DFT results

1. CH₃F adsorbate on the Al/Ni-terminated NiAl(110) facet: rev-vdW-DF2 minimum adsorbate–surface F–Al distance 2.33 Å, longest C-H bond length in the adsorbate 1.10 Å, intramolecular C–F bond length of the adsorbed species 1.43 Å
2. SiMe3F adsorbed on bare α-Al2O3(0001), 0.73 intact molecules per nm²: r2SCAN+rVV10 (remark: at best metastable, as a reacted form is lower in r2SCAN+rVV10) shortest F-Al bond length between adsorbate and surface 1.85 Å, largest change in Si-F bond length on adsorption 0.093 Å, largest change in Si-C bond length on adsorption -0.017 Å
3. F adatom on a bare Al(111) slab, areal density of adsorbates: 0.91 nm⁻²: RPBE shortest F-Al bond length between adsorbate and surface 1.71 Å
4. fluorine adatom on γ-phase TiAl(110) with Al as the outermost layer: rev-vdW-DF2 minimum adsorbate–surface F–Al distance 1.89 Å